[HSE06+D3] RhAlI6 [C2, no. 5]: mean distance from the I site to its 2 nearest neighbours = 2.695 Å